Computed values

Compound & Symmetry & Theory & Result \\
\hline
Pt$_{2}$HfAl & P6$_{3}$/mmc & DFT (r2SCAN) & nearest neighbours (Pt–Al) 2.57 Å; nearest neighbours (Pt–Hf) 2.83 Å \\
CrCo$_{2}$Ni$_{5}$ & Pbam & DFT (r2SCAN) & nearest neighbours (Co–Ni) 2.45 Å; nearest neighbours (Ni–Ni) 2.46 Å; nearest neighbours (Cr–Ni) 2.48 Å \\
CaY$_{2}$AlN & P4/mmm & DFT (r2SCAN) & nearest neighbours (Ca–N) 2.40 Å; nearest neighbours (Y–N) 2.40 Å; nearest neighbours (Y–Al) 3.39 Å \\
LiHfON & P4/mmm & DFT (r2SCAN) & nearest neighbours (Hf–O) 2.09 Å; nearest neighbours (Li–N) 2.09 Å \\
YZnGa$_{2}$ & Cmcm & DFT (r2SCAN) & nearest neighbours (Ga–Ga) 2.58 Å; nearest neighbours (Zn–Ga) 2.65 Å; nearest neighbours (Y–Ga) 2.96 Å \\
Ba$_{3}$PbFe$_{2}$O$_{9}$ & P$\bar{3}$m1 & r²SCAN+U & nearest neighbours (Fe–O) 1.95 Å; nearest neighbours (Pb–O) 2.15 Å; nearest neighbours (Ba–O) 2.84 Å \\
Fr$_{3}$MoH$_{8}$ & I$\bar{4}$2m & DFT (r2SCAN) & nearest neighbours (Mo–H) 1.75 Å; nearest neighbours (Fr–H) 3.03 Å \\
Sc$_{3}$Zn$_{8}$Al & R3m & DFT (r2SCAN) & nearest neighbours (Zn–Zn) 2.55 Å; nearest neighbours (Zn–Al) 2.96 Å; nearest neighbours (Sc–Zn) 2.98 Å \\
V$_{3}$NiAu & I4mm & DFT (r2SCAN) & nearest neighbours (V–Ni) 2.47 Å; nearest neighbours (V–V) 2.56 Å; nearest neighbours (Ni–Au) 2.69 Å \\
Li$_{5}$AmO$_{6}$ & C2/m & DFT (r2SCAN) & nearest neighbours (Am–O) 1.92 Å; nearest neighbours (Li–O) 2.06 Å \\
Co2Ni4Rh3 & P-1 & DFT (r2SCAN) & nearest neighbours (Ni–Ni) 2.50 Å; nearest neighbours (Co–Co) 2.52 Å; nearest neighbours (Co–Ni) 2.52 Å; nearest neighbours (Ni–Rh) 2.52 Å \\
Ba$_{2}$HI$_{2}$F & P$\bar{4}$m2 & r²SCAN+rVV10 & nearest neighbours (Ba–F) 2.69 Å; nearest neighbours (Ba–H) 2.69 Å; nearest neighbours (H–I) 3.54 Å \\
Sr$_{3}$In$_{2}$O$_{5}$Br$_{2}$ & I4/mmm & r²SCAN+rVV10 & nearest neighbours (In–O) 2.06 Å; nearest neighbours (Sr–O) 2.57 Å; nearest neighbours (In–Br) 3.07 Å \\
Ba$_{2}$MgSn$_{6}$ & P$\bar{3}$m1 & DFT (r2SCAN) & nearest neighbours (Sn–Sn) 3.01 Å; nearest neighbours (Mg–Sn) 3.08 Å; nearest neighbours (Ba–Sn) 3.67 Å \\
LiAcHf$_{2}$N$_{4}$ & Cmcm & DFT (r2SCAN) & nearest neighbours (Li–N) 1.91 Å; nearest neighbours (Hf–N) 2.15 Å; nearest neighbours (Ac–N) 2.57 Å \\
Ta$_{2}$CoAl$_{3}$ & P6$_{3}$/mmc & DFT (r2SCAN) & nearest neighbours (Co–Al) 2.45 Å; nearest neighbours (Ta–Al) 2.89 Å \\
Ga2Al3 & R-3m & DFT (r2SCAN) & nearest neighbours (Al–Al) 2.82 Å; nearest neighbours (Ga–Al) 2.84 Å \\
Sc$_{2}$Mg$_{3}$Zr & P4/mmm & DFT (r2SCAN) & nearest neighbours (Mg–Zr) 3.07 Å; nearest neighbours (Sc–Mg) 3.07 Å \\
AgRuO$_{4}$ & I$\bar{4}$ & DFT (r2SCAN) & nearest neighbours (Ru–O) 1.74 Å; nearest neighbours (Ag–O) 2.22 Å \\
Ba$_{8}$Cr$_{3}$N$_{8}$ & C2/m & DFT (r2SCAN) & nearest neighbours (Cr–N) 1.70 Å; nearest neighbours (Ba–N) 2.67 Å \\
CoPtGe2 & Pmc21 & DFT (r2SCAN) & nearest neighbours (Co–Ge) 2.34 Å; nearest neighbours (Pt–Ge) 2.44 Å \\
β-PdCl$_{2}$ & - & r²SCAN+rVV10 & nearest neighbours (Pd–Cl) 2.32 Å \\
Cs2CaRuH6 & P-3m1 & DFT (r2SCAN) & nearest neighbours (Ru–H) 1.75 Å; nearest neighbours (Ca–H) 2.29 Å; nearest neighbours (Cs–H) 3.01 Å \\
antiperovskite Mn3InN & Pm-3m & DFT (r2SCAN) & nearest neighbours (Mn–N) 2.05 Å; nearest neighbours (Mn–In) 2.90 Å \\